First-principles data

FeLi<sub>2</sub>Cs<sub>2</sub>O<sub>4</sub> (#2) was studied in r2SCAN+U, where its formation energy equals -1.74 eV per atom.

Within r2SCAN meta-GGA, ZnOs<sub>2</sub>U<sub>2</sub> (#71) is found to have a states at the Fermi level of 1.34 per eV per atom.

Within r2SCAN meta-GGA, AlRuFeSi (#216) is found to have a Curie Weiss temperature of 80 K.

AlGaRuNi (#216) was studied in r2SCAN meta-GGA, where its electrons per atom (filled shells, Ga 4p) equals 2.2, its band centre from the Fermi level (filled shells, Ga 4p) equals -4.79 eV, its electrons per atom (filled shells, Al 3p) equals 2.1 and its band centre from the Fermi level (filled shells, Al 3p) equals -4.80 eV.